Simulation summary

Task: estimate the r2SCAN with HSE06 band edges result for Fe_i in ferroelectric orthorhombic HfO2 (best-case growth conditions for incorporation, μ_Fe = 0 eV with the elemental standard state as zero) (remark: a lower state may be missing; the defect may not keep this charge in a larger cell; an unsure finite-size correction; not checked against measurements).
Answer: ΔEf(q = +6) with the Fermi energy at the VBM -6.18 eV

Task: estimate the DFT (r2SCAN) result for a Ga atom (bonded to 5 O at 1.87 to 2.03 Å) (the higher in coupling of 2 such) in amorphous Ga2O3 (defect-free, quenched sample 7) (remark: such values missed their lab check; a learned potential made the glass).
Answer: quadrupole interaction constant C_Q of the ⁷¹Ga nucleus 19.6 MHz and quadrupole asymmetry parameter η 0.41

Task: estimate the DFT (PBEsol) result for the band of the Si-O stretch of OH bonded to Hf and Si (mixed with the torsion of OH bonded to Si; 2 modes per cell) at the reacting site before the step Hf-O-H* + HfCl4 → Hf-O-HfCl3* + HCl (earlier: HfCl4 binds at O-H and loses Cl as HCl, then H2O replaces the grafted group's Cl with OH, releasing HCl (three times)) on α-cristobalite SiO2(101) with 4.9 single silanols per nm² (1.6 nm² cell) (remark: not checked against measurements; rough, from few k-points).
Answer: integrated IR absorption intensity per cell, summed over both in-plane polarisations 240 km/mol

Q: What does DFT (r2SCAN) give for the Se_Si-Te_Si associate in Si-I (μ_tot(q = +1) = 1 μB, μ_tot(q = 0) = 0 μB) (remark: depends on the cell's size; such energies were too low in their lab check)?
A: The vertical photoluminescence energy for electron capture at charge +1 is 0.06 eV, the vertical electron photoionization energy of the defect in charge state 0 is 0.09 eV, the vertical luminescence energy for valence-band hole capture, initial defect charge 0 is 0.69 eV and the vertical absorption energy for exciting a valence band electron to the defect at charge +1 is 0.71 eV.

Task: estimate the r2SCAN+rVV10 result for wurtzite GaN with Be on 25% of the cation sites and Zr on 25% of the cation sites (stress-free, one quasi-random Ga24Be12Zr12N48 cell, uniform polarization reversal through the layered hexagonal structure).
Answer: volume per cation at the transition state 22.52 Å^3, c/a ratio in the transition-state geometry 1.423 and theoretical band gap Eg (at the transition state) 1.24 eV

Q: What does HSE06 ΔSCF on r2SCAN geometries give for the C_O-Ga_Hf associate in ordered Hf0.5Zr0.5O2 [Pc, no. 7] (polar orthorhombic phase, Hf and Zr in alternate (001) planes, charge +1, on the O site with 2 Hf at 2.12 to 2.24 Å and 2 Zr at 2.15 to 2.26 Å, atom: Zr with 6 O at 2.03 to 2.27 Å and 1 C at 2.36 Å, 2.3 Å from the defect) (remark: such values missed their lab check, which had only other elements)?
A: The Zr 3d core-level shift relative to the perfect crystal is -0.66 eV.

Task: estimate the rev-vdW-DF2 result for subsurface B_i beneath Ni/Si-terminated NiSi(010) (axes b < a < c, 1.7 B atoms/nm², most stable site up to 2.15 Å deep) (remark: this method missed its lab check on pure metals; a host atom moved far off its site; metastable, as a structure with a displaced host atom lies over 1 eV lower).
Answer: boron absorption energy (gas reference: BH3 minus 3/2 H2, negative for exothermic uptake) 0.36 eV and energy with respect to surface-adsorbed B 0.82 eV

Task: estimate the r2SCAN-D4//rev-vdW-DF2 result for solid Hf2(C8H14NO2)2(OiPr)6 (C8H14NO2 has SMILES COCCN=C(C)C=C(C)[O-]) (molecular crystal, space group P-1, 1 formula unit per primitive cell, hypothetical packing copied from the Zr analogue) (remark: the same calculation in rev-vdW-DF2 missed its lab check on differences between like compounds; melting and decomposition are ignored; this method overstates metal-organics' vapor pressures, on average over tenfold).
Answer: log10(p_vap/Pa) at 25 °C -5.1, log10(p_vap/Pa) at 125 °C 1.5, log10(p_vap/Pa) at 175 °C 3.8, log10(p_vap/Pa) at 225 °C 5.5 and subl. temp. (VP = 1 mmHg) 410 K

Q: What does HISS give for V_O–2F complex near the interface of a-Al2O3 on a-SiO2 (1.7 Å from interface 1 on the amorphous SiO2 side) (remark: one site in one model; shallow levels aren't counted; includes a wider rearrangement of the stack; its depth differs with its charge)?
A: The stable defect charge at EF − EV = 0, with EV that of a-Al2O3 is 2 e and the stable charge state at the CBM of amorphous Al2O3 is 0.00 e.

Q: What does ωB97M-V/SMD//B3LYP-D4 give for the TS1 structure for attack of HBr on Al(OH)2(H2O)-NHAl(OH)2(H2O) (a molecular model of AlN) leading to Al–N cleavage in water (3 further explicit waters, etchant at 1 mol/L, its parts already together, a path on which the metal first binds the new group; at this point: Al-Br forms)?
A: The WBI of the Al–N bond to the leaving group is 0.43, the partial charge on the central Al from IAO population analysis is 1.39 e, the IAO charge q(N) of the leaving atom is -1.05 e and the forming-bond Al–Br Wiberg index is 0.34.

Q: What does r2SCAN on r2SCAN+rVV10 geometries give for a surface O atom (bonded to 2 Ti, and to Cl of the adsorbate; 0.9 Å below the adsorbate-free surface's top heavy atom) beside intact adsorbed ClF3 on hydroxylated anatase TiO2(001), with 4.7 terminal OH per nm² (coverage 0.78 per nm²) (remark: the real surface's full reconstruction is left out; partly dissociated, with a bond stretched by over 18%)?
A: The net Bader charge of the oxygen atom in the ground state is -0.93 e and the Bader atomic charge q(O) in the core-hole final state, hole charge counted is -0.62 e.

Q: What does HSE06 ΔSCF on r2SCAN+rVV10 geometries give for a surface Al atom (bonded to 3 N; 2.1 Å below the adsorbate-free surface's top heavy atom) beside intact adsorbed pyridine on AlN(0001), with three F for every four top Al atoms (coverage 1.00 per nm²) (remark: its lab check passed, but had no case like this; the slab has an unscreened polarization field; the slab's own field lowers the top's lines by roughly 0.55 eV against the substrate's; a bond of the surface opens)?
A: The binding energy offset of the aluminum 2p3/2 photoemission peak from the substrate's own peak is 0.60 eV.